A strontium-on-hafnium substitution paired with lithium in an interstitial position in baddeleyite-type HfO2 (charge 0, spin 1/2, about C1 symmetry, nucleus: Hf with 7 O at 2.02 to 2.70 Å and 1 Li at 2.57 Å, 2.7 Å from the atom with the most spin) was studied in PBEsol on HSE06 geometries (remark: this charge is never the stable one), where its spin density integrated over the atom's Voronoi cell equals -0.009 electrons.